With LAK, we obtain for Ge3Si2C (space group I-4m2) (remark: doubtful: it includes the strain energy of another functional's geometry) a formation energy of 0.43 eV per atom.
Calculations on ScRhGa5 (space group P4/mmm) with MS1 yield a formation energy of -0.62 eV per atom.